DFT results

In-site-doped InGaZnO<sub>4</sub> (R3m, La/(La + In) = 6.25 at.%, N_La = 7.7×10²⁰ cm⁻³), Ga/Zn layer-ordered crystal, periodic neutral dopants, pristine r2SCAN cell, no SOC / TASK on r2SCAN geometries (remark: the same calculation in HSE06 missed its lab check) / calculated bandgap shift upon doping, measured between the host-like band edges 0.079 eV
α-Ga2O3 (R-3c) with Cl on 4.17% of the O sites (2.6×10²¹ cm⁻³), periodic array of neutral dopants, at the undoped r2SCAN lattice, no spin-orbit coupling / LAK on r2SCAN geometries (remark: the same calculation in HSE06 missed its lab check) / calculated bandgap shift upon doping, measured between the host-like band edges 0.069 eV
GaAs (F-43m) with F on 6.25% of the As sites (1.4×10²¹ cm⁻³), neutral dopants in a periodic supercell, undoped r2SCAN lattice parameters, C<sub>2v</sub> site symmetry, without SOC / r2SCAN (remark: not checked against measurements; the host is distorted throughout the cell; other states lie between the host-like edges) / calculated bandgap shift upon doping, measured between the host-like band edges 0.398 eV
heavily carbon-doped AlP (F-43m, 1.5×10²¹ dopant atoms/cm³ on 6.25% of the aluminum sites), periodic dopants in the neutral charge state, lattice vectors of the r2SCAN-relaxed undoped host, spin-orbit effects omitted / r2SCAN (remark: not checked against measurements) / calculated bandgap shift upon doping, measured between the host-like band edges -0.066 eV
Si_Zn-doped MgZnO<sub>2</sub> (Pmc21) at 6.25% site fraction, 1.3×10²¹ Si/cm³, atomically ordered alloy, neutral dopants on a regular lattice, r2SCAN cell of the dopant-free crystal, SOC off / TASK on r2SCAN geometries (remark: the same calculation in HSE06 missed its lab check) / calculated bandgap shift upon doping, measured between the host-like band edges -0.236 eV
HfS2 (P-3m1) with P on 1.04% of the S sites (3.1×10²⁰ cm⁻³), bulk layered crystal, periodic array of neutral dopants, at the undoped r2SCAN+rVV10 lattice, no spin-orbit coupling / r2SCAN on r2SCAN+rVV10 geometries (remark: not checked against measurements; other states lie between the host-like edges) / calculated bandgap shift upon doping, measured between the host-like band edges 0.003 eV
2H-WSe2 (P63/mmc) with Sb on 1% of the Se sites (3.2×10²⁰ cm⁻³), bulk layered crystal, periodic array of neutral dopants, at the undoped r2SCAN+rVV10 lattice, no spin-orbit coupling / TASK on r2SCAN+rVV10 geometries (remark: the same calculation in HSE06 missed its lab check) / calculated bandgap shift upon doping, measured between the host-like band edges -0.032 eV
Zn<sub>2</sub>SnO<sub>4</sub> (P<sub>4122</sub>), with 12.5% of Sn replaced by Ce (1.5 × 10^21 cm^-3), periodic dopants in the neutral charge state, lattice vectors of the r2SCAN-relaxed undoped host, spin-orbit effects omitted / LAK on r2SCAN geometries (remark: the same calculation in HSE06 missed its lab check; other states lie between the host-like edges) / calculated bandgap shift upon doping, measured between the host-like band edges 0.201 eV
Ga-site-doped InGaZnO<sub>4</sub> (R3m, W/(W + Ga) = 6.25 at.%, N_W = 7.7×10²⁰ cm⁻³), Ga and Zn in separate layers, periodic neutral dopants, undoped r2SCAN lattice, site symmetry 3m, no SOC / TASK on r2SCAN geometries (remark: the same calculation in HSE06 missed its lab check; another form is close in energy, and other methods may prefer it) / calculated bandgap shift upon doping, measured between the host-like band edges 0.010 eV
As-site-doped InAs (F-43m) with 5.6×10²⁰ N atoms per cm³ (3.12% of that sublattice), ordered doping with neutral centers, lattice parameters constrained to undoped r2SCAN+rVV10 values, excluding spin-orbit coupling / LAK on r2SCAN geometries (remark: the same calculation in HSE06 missed its lab check) / calculated bandgap shift upon doping, measured between the host-like band edges -0.326 eV
In<sub>2</sub>O<sub>3</sub> (Ia-3) doped with selenium to 4.8×10²⁰ cm⁻³ (1.04% of the oxygen sites), periodic dopants in the neutral charge state, lattice vectors of the r2SCAN-relaxed undoped host, spin-orbit effects omitted / TASK on r2SCAN geometries (remark: the same calculation in HSE06 missed its lab check; other states lie between the host-like edges) / calculated bandgap shift upon doping, measured between the host-like band edges 0.044 eV
Sb-doped diamond (Fd-3m) with [Sb] = 5.5×10²¹ cm⁻³ (3.12 at.% on C sites), periodic dopants in the neutral charge state, lattice vectors of the r2SCAN-relaxed undoped host, spin-orbit effects omitted / HSE06 on r2SCAN geometries (remark: this method missed its lab check) / calculated bandgap shift upon doping, measured between the host-like band edges -0.671 eV
molybdenum-doped α-Ga<sub>2</sub>O<sub>3</sub> (R-3c), 3.12% Ga-site substitution, 1.3×10²¹ cm⁻³, periodic dopants in the neutral charge state, lattice vectors of the r2SCAN-relaxed undoped host, spin-orbit effects omitted / r2SCAN (remark: not checked against measurements; other states lie between the host-like edges) / calculated bandgap shift upon doping, measured between the host-like band edges 0.133 eV
2H-MoTe<sub>2</sub> (P63/mmc) with a substitutional Ta_Mo density of 5.4×10²⁰ cm⁻³ (4.17% of the Mo sublattice), bulk layered material, ordered neutral dopants, lattice constants fixed at pristine r2SCAN+rVV10 values, SOC neglected / HSE06 on r2SCAN+rVV10 geometries (remark: this method missed its lab check) / calculated bandgap shift upon doping, measured between the host-like band edges -0.037 eV
Zn<sub>2</sub>SnO<sub>4</sub> (P<sub>4122</sub>), with 6.25% of Zn replaced by In (1.5 × 10^21 cm^-3), periodically repeated neutral dopants, site with 6 O neighbors and point symmetry 2, r2SCAN lattice constants of the pristine host, no SOC / TASK on r2SCAN geometries (remark: the same calculation in HSE06 missed its lab check; another form is close in energy, and other methods may prefer it) / calculated bandgap shift upon doping, measured between the host-like band edges -0.101 eV
rutile GeO2 (P42/mnm) with Nb on 6.25% of the Ge sites (2.2×10²¹ cm⁻³), periodic array of neutral dopants, at the undoped r2SCAN lattice, no spin-orbit coupling / LAK on r2SCAN geometries (remark: not checked against measurements; other states lie between the host-like edges) / calculated bandgap shift upon doping, measured between the host-like band edges 0.335 eV
GaSb (F-43m) with S on 6.25% of the Sb sites (1.1×10²¹ cm⁻³), periodic array of neutral dopants, at the undoped r2SCAN+rVV10 lattice, no spin-orbit coupling / TASK on r2SCAN geometries (remark: the same calculation in HSE06 missed its lab check) / calculated bandgap shift upon doping, measured between the host-like band edges -0.302 eV
cubic SrTiO<sub>3</sub> (Pm-3m) doped with Nb on 12.5% of the Ti sites (2.1×10²¹ cm⁻³), periodic dopants in the neutral charge state, lattice vectors of the r2SCAN-relaxed undoped host, spin-orbit effects omitted / r2SCAN (remark: the same calculation in HSE06 missed its lab check; forms that distort the whole host were lower) / calculated bandgap shift upon doping, measured between the host-like band edges 0.145 eV
2H-WS<sub>2</sub> (P63/mmc) doped on the S site to Se/(Se + S) = 6.25% (2.3×10²¹ cm⁻³), bulk layered material, ordered neutral dopants, lattice constants fixed at pristine r2SCAN+rVV10 values, SOC neglected / TASK on r2SCAN+rVV10 geometries (remark: the same calculation in HSE06 missed its lab check) / calculated bandgap shift upon doping, measured between the host-like band edges -0.030 eV
anatase TiO<sub>2</sub> (I41/amd) with Hf/(Hf+Ti) = 3.12% (9.1×10²⁰ cm⁻³), periodic dopants in the neutral charge state, lattice vectors of the r2SCAN-relaxed undoped host, spin-orbit effects omitted / r2SCAN (remark: the same calculation in HSE06 missed its lab check) / calculated bandgap shift upon doping, measured between the host-like band edges 0.032 eV
AlSb (F-43m) with Cd on 1.56% of the Al sites (2.7×10²⁰ cm⁻³), periodic array of neutral dopants, at the undoped r2SCAN+rVV10 lattice, no spin-orbit coupling / LAK on r2SCAN geometries (remark: the same calculation in HSE06 missed its lab check) / calculated bandgap shift upon doping, measured between the host-like band edges -0.064 eV
Sb-doped diamond (Fd-3m) with [Sb] = 2.8×10²¹ cm⁻³ (1.56 at.% on C sites), periodic dopants in the neutral charge state, lattice vectors of the r2SCAN-relaxed undoped host, spin-orbit effects omitted / HSE06 on r2SCAN geometries (remark: this method missed its lab check) / calculated bandgap shift upon doping, measured between the host-like band edges -0.408 eV
Zn<sub>2</sub>SnO<sub>4</sub> (P<sub>4122</sub>) containing 7.7×10²⁰ cm⁻³ substitutional Ga on Zn sites (3.12% site fraction), periodically repeated neutral dopants, site with 6 O neighbors and point symmetry 2, r2SCAN lattice constants of the pristine host, no SOC / LAK on r2SCAN geometries (remark: the same calculation in HSE06 missed its lab check; another form is close in energy, and other methods may prefer it) / calculated bandgap shift upon doping, measured between the host-like band edges -0.048 eV
bulk Ge (Fd-3m) containing Pb_Ge defects at a site fraction of 0.781% (3.4×10²⁰ cm⁻³), neutral dopants on a regular lattice, r2SCAN cell of the dopant-free crystal, SOC off, L valley used for the CBM / LAK on r2SCAN geometries (remark: the same calculation in HSE06 missed its lab check) / calculated bandgap shift upon doping, measured between the host-like band edges -0.027 eV